Simulation summary

MnPdF$_4$ (space group Cmmm, no. 65), AFM, alternating (110) planes; DFT (PBEsol); near-Fermi-level density of states (DOS, window half-width ≈ 0.4 eV): 0.687 states/eV per atom; highest spin moment of any atom: 3.308 Bohr magnetons; energy relative to the FM-initialized state: 315.9 meV per Mn atom
GePb$_6$C$_7$ (space group R3m, no. 160); rev-vdW-DF2; near-Fermi-level density of states (DOS, window half-width ≈ 0.4 eV): 0.345 states/eV per atom
Ba$_2$CaNb$_3$O$_9$ (space group Cmmm, no. 65); DFT (PBEsol); near-Fermi-level density of states (DOS, window half-width ≈ 0.4 eV): 0.238 states/eV per atom
MnMoN$_2$ (space group P$\bar{6}$m2, no. 187); r2SCAN meta-GGA; near-Fermi-level density of states (DOS, window half-width ≈ 0.4 eV): 0.398 states/eV per atom; highest spin moment of any atom: 2.586 Bohr magnetons